First-principles data

PBEsol predicts that the (100) surface of Cu2SiS3 in Cmc21 (5.4 Å film) has an IP of 5.2 eV.
PBEsol gives a neutral V_{Mg} center in MgZrPdZn in F-43m (32-atom cell, μi = μi(pure element)) a formation energy of 2.6 eV.
r²SCAN gives the (001) face of Co2Ge in P4/nmm (slab thickness = 5.8 Å) a magnetic moment per atom of 0.9 μB per atom.
MACE-MPA-0 (machine-learned potential) predicts that Fe5W3B8 in C2 has a bulk modulus B0 of 261 GPa.